With B3LYP-D4/C-PCM with no outer waters, we obtain for [Cr(C2H3O2)(OH)(H2O)4]⁺(aq) (octahedral, quartet, ligand bound by 1 carboxyl O; ligand, in any protonation state: acetate) a Cr–O(carboxyl) bond length of 1.949 Å, a Cr–O distance to the hydroxido ligand of 1.866 Å, a distance from Cr to the nearest coordinated water oxygen of 2.015 Å and a length of the longest chromium–water bond of 2.096 Å.